{"compound": "Cr3Mo2WB6", "space_group": "No. 5", "method": "LAK", "remark": "doubtful: it includes the strain energy of another functional's geometry", "enthalpy of formation [eV atom⁻¹]": -0.3}
{"compound": "La2ZrN3", "space_group": "No. 164", "method": "PET-OMAD-S (machine-learned potential)", "enthalpy of formation [eV atom⁻¹]": -1.4}
{"compound": "NaBaAgSnTe4", "space_group": "No. 82", "method": "SCAN", "remark": "doubtful: it includes the strain energy of another functional's geometry", "enthalpy of formation [eV atom⁻¹]": -0.8}
{"compound": "AgGaP2Se4S2", "space_group": "No. 5", "method": "HSE06+D3(BJ)", "enthalpy of formation [eV atom⁻¹]": -0.3}
{"compound": "Ta2NbW3", "space_group": "No. 65", "method": "optB88-vdW", "remark": "doubtful: it includes the strain energy of another functional's geometry", "enthalpy of formation [eV atom⁻¹]": -0.1}
{"compound": "HfTiMo2Si4", "space_group": "No. 6", "method": "rev-vdW-DF2", "remark": "doubtful: it includes the strain energy of another functional's geometry", "enthalpy of formation [eV atom⁻¹]": -0.4}
{"compound": "CoPdCu2N", "space_group": "No. 123", "method": "MACE-MPA-0 (machine-learned potential)", "enthalpy of formation [eV atom⁻¹]": 0.1}
{"compound": "RbLiTeCl6", "space_group": "No. 149", "method": "PBEsol", "enthalpy of formation [eV atom⁻¹]": -1.3}
{"compound": "ZnPdP", "space_group": "No. 216", "method": "SCAN", "enthalpy of formation [eV atom⁻¹]": -0.2}
{"compound": "In7P4Sb3", "space_group": "No. 160", "method": "PET-OMAD-S (machine-learned potential)", "enthalpy of formation [eV atom⁻¹]": -0.1}
{"compound": "WMoIrPt", "space_group": "Pmmm", "method": "PBEsol", "enthalpy of formation [eV atom⁻¹]": -0.3}
{"compound": "ZrSnO4", "space_group": "No. 65", "method": "PBEsol", "enthalpy of formation [eV atom⁻¹]": -2.6}
{"compound": "Mg2RuInGa2", "space_group": "C2/m", "method": "OFR2", "enthalpy of formation [eV atom⁻¹]": -0.2}
{"compound": "SrPtAgGe2", "space_group": "No. 119", "method": "r2SCAN", "enthalpy of formation [eV atom⁻¹]": -0.6}
{"compound": "Cu7Co", "space_group": "No. 225", "method": "PBEsol", "remark": "not the ground state", "enthalpy of formation [eV atom⁻¹]": 0.1}
{"compound": "LaRu2Ga3", "space_group": "No. 191", "method": "OFR2", "enthalpy of formation [eV atom⁻¹]": -0.4}
{"compound": "NaMg2InS4", "space_group": "No. 121", "method": "PBEsol", "enthalpy of formation [eV atom⁻¹]": -1.1}
{"compound": "MoNb2CN2", "space_group": "I4/mmm", "method": "PBEsol", "enthalpy of formation [eV atom⁻¹]": -0.7}
{"compound": "NbRuIrMo", "space_group": "No. 47", "method": "r2SCAN", "enthalpy of formation [eV atom⁻¹]": -0.3}
{"compound": "AgHg2InSe3S", "space_group": "No. 8", "method": "r2SCAN", "enthalpy of formation [eV atom⁻¹]": -0.4}
{"compound": "NaMgSb", "space_group": "No. 129", "method": "PBEsol", "enthalpy of formation [eV atom⁻¹]": -0.5}
{"compound": "CsBeAs", "space_group": "No. 129", "method": "vdW-DF3-opt1", "enthalpy of formation [eV atom⁻¹]": -0.4}
{"compound": "Hg6SeTe5", "space_group": "P-4m2", "method": "PBEsol", "enthalpy of formation [eV atom⁻¹]": -0.1}
{"compound": "CaIr2O6", "space_group": "No. 162", "method": "MS-B86bl", "remark": "doubtful", "enthalpy of formation [eV atom⁻¹]": -1.1}
{"compound": "MgZn2O3", "space_group": "No. 156", "method": "MS-B86bl", "enthalpy of formation [eV atom⁻¹]": -1.7}
{"compound": "chalcopyrite ZnSiP2", "method": "PET-MAD-S 1.6+D3(BJ) (machine-learned potential)", "enthalpy of formation [eV atom⁻¹]": -0.4, "experimental value": "formation enthalpy -123.9 kJ/mol"}
{"compound": "ZrMoGe2Si2", "space_group": "C2/m", "method": "AM05", "remark": "doubtful: it includes the strain energy of another functional's geometry", "enthalpy of formation [eV atom⁻¹]": -0.4}
{"compound": "TiTaAl2", "space_group": "No. 47", "method": "PET-OMAD-S (machine-learned potential)", "enthalpy of formation [eV atom⁻¹]": -0.3}
{"compound": "W2GaC", "space_group": "R3m", "method": "OFR2", "enthalpy of formation [eV atom⁻¹]": 0.1}
{"compound": "YTaN2", "space_group": "No. 194", "method": "optB88-vdW", "enthalpy of formation [eV atom⁻¹]": -1.8}
{"compound": "TaTi2MoCo2", "space_group": "No. 42", "method": "GAM", "enthalpy of formation [eV atom⁻¹]": 0.0}
{"compound": "LuIn3O4F4", "space_group": "No. 1", "method": "PBEsol", "enthalpy of formation [eV atom⁻¹]": -2.5}